- β-Si3N4(0001) with 6.0 NH2 and 6.0 NH per nm², band of the Si-N stretch of NH bonded to Ru and Si (one mode per cell) at the reacting site after the step N-H* + Ru(EtCp)(dmpd) → N-Ru(EtCp)* + Hdmpd (dmpd = 2,4-dimethylpentadienyl), 1.5 nm² cell: GGA-PBEsol (remark: not checked against measurements; the product may have lower forms) out-of-plane IR intensity per cell 34 km/mol
- clean rutile SnO2(110), ordered monolayer of the phosphonic acid C11H23O3P (R-PO(OH)2 → RPO3H* + H*, R = undec-10-enyl, H* on a surface anion), 4.66 molecules per nm², 2 per cell: rev-vdW-DF2 (remark: sensitive to the slab's thickness; not every molecule is bonded to the surface; protons moved, so the layer isn't quite the equation's product) N_gauche in the tails 0 per cell, mean molecule–substrate bond count 1 per molecule, avg. bond length, adsorbate O to substrate Sn 2.12 Å
- clean GaAs(001)-c(4×4)β, strained by −3.0% in its plane, neutral C atom on As's site, 1.20 nm² cell: rev-vdW-DF2//r²SCAN+rVV10 (remark: r2SCAN+rVV10 missed its lab check) segregation energy from the eighth atomic layer to the top atomic layer (negative if favourable) 0.93 eV, segregation energy from the eighth atomic layer to the second atomic layer (a fourfold site next to two anions) (negative if favourable) 0.28 eV, segregation energy from the eighth atomic layer to the second atomic layer (a threefold site next to one anion) (negative if favourable) 0.68 eV, 8th-to-4th-layer segregation energy (negative if favourable) -0.36 eV, energy of the substituent in layer 6 relative to layer 8 (negative if favourable) 0.00 eV
- unsupported (001) nanosheet comprising 6 cationic layers of orthorhombic Pca21-ZrO2, polar axis c, 1×2 cell, with 1 × (O²⁻ added on the positive face and O²⁻ taken off on the negative face) per 53 Å² cell: r²SCAN+rVV10 (remark: not checked against measurements; it may have no barrier to the lower form; only metastable) surface stress along the 5.06 Å cell edge (tensile positive) 0.03 N/m, surface stress τ transverse to the 5.06 Å unit-cell edge (τ > 0 tensile) 1.50 N/m, magnitude of the shear component of the surface stress along the 5.06 Å axis 0.52 N/m
- Co-for-Al substitution at the Σ11 (113) symmetric [1-10] tilt GB in Al3Sc (L1_2), substituting for Al 3.8 Å from the boundary plane, one solute atom per 1.11 nm²: r²SCAN (remark: not checked against measurements) solute segregation energy, referenced to a substitutional site in bulk Al3Sc (negative values favour segregation) 0.17 eV
- Si-C bond oxidation in Si(OH)2F-CH3 (cluster model of a low-k organosilicate) by peracetic acid, aqueous phase, 3 further explicit waters, etchant at 1 mol/L, multistep oxidation: ωB97M-V/SMD//B3LYP-D4 (remark: this method missed its lab check; in ωB97M-V/SMD it lies below a neighboring minimum, so is no barrier from that side) ΔG_TS1 referenced to the separate reactants (Si–O bond making and H transfer, T = 25 °C) 61.2 kJ/mol
- Hf0.5Zr0.5O2 (polar orthorhombic Pca2₁) doped with Mg on 6.25% of the cation sublattice and charge-balanced by vacancies on 3.12% of O sites, (001) film at -2% biaxial strain, one quasi-random Hf15Zr15Mg2O62 cell, uniform polarization reversal with oxygen crossing the cation planes, through Pbcm: r²SCAN+rVV10 (remark: not checked against measurements) ΔEsw (switching barrier) 143.9 meV per formula unit, total energy change on polarization reversal with the dopant configuration frozen 18.6 meV per formula unit, ferroelectric polarization Ps along c, half of the total reversal 2P_s 69.9 μC/cm2
- bixbyite In2O3 (Ia-3), F on O's site next to Si on In's site, charge +2, C1 symmetry, atom: the defect's F, with 3 In and 3 O as neighbours: r²SCAN Einstein frequency along the stiffest axis (all other atoms fixed) 436 1/cm, Einstein wavenumber along the intermediate principal axis (all other atoms fixed) 279 1/cm, Einstein-oscillator wavenumber ν̃_E for one atom vibrating along its axis of smallest force constant in an otherwise rigid lattice 241 1/cm
- H2 adsorbed on (112)-oriented, Si-terminated tetragonal WSi2 after prior adsorption of 8.0 Cl atoms/nm², 1.24 nm² cell: RPBE//rev-vdW-DF2 (remark: the same calculation in rev-vdW-DF2 missed its lab check on clean surfaces; the surface itself rearranges; the layer has a lower arrangement that the search missed; may include a further rebuilding of the surface) ΔE_ads (negative for stable adsorption) 0.15 eV, ΔΔE_ads vs. clean surface (positive = weaker binding) 0.13 eV
- the aqueous cleavage of the Si-Si bond of Si(NH2)3-SiH3 (a cluster model of silicon-rich nitride) by OH⁻, 3 further explicit waters, etchant at 1 mol/L, associative path: DLPNO-CCSD(T)/CBS//B3LYP-D4 plus ωB97M-V/SMD solvation (remark: this method missed its lab check) activation free energy at 25 °C (largest rise from the reactants or any earlier minimum) 62.7 kJ/mol, log₁₀(k_TST/s⁻¹) per bond (25 °C, [etchant] = 1 M) 1.8
- a-As2Se3, one NH3 molecule, at one cell's lowest site, centred 2.56 Å from the nearest atom of the undisturbed glass, closest contact N to As 2.50 Å: r²SCAN+rVV10 (remark: not checked against measurements; a learned potential made the glass) gas insertion energy E_ins (w.r.t. the free gas, negative for binding) -0.56 eV, zero-point vibrational energy (ZPVE) correction to the solution energy 0.08 eV
- a-In-Ga-O (cation ratio In:Ga = 2:1), In atom (bonded to 5 O; to 6 O without the defect; 2.54 Å from the defect) at interstitial H (charge +1; as a hydroxyl; nearest metals In at 2.5 Å, Ga at 2.6 Å, In at 2.6 Å, Ga at 2.8 Å and In at 2.8 Å): r²SCAN (remark: such values missed their lab check, which had only other elements; a learned potential made the glass) ¹¹⁵In nuclear quadrupole coupling constant (C_Q) -200 MHz, ηQ 0.49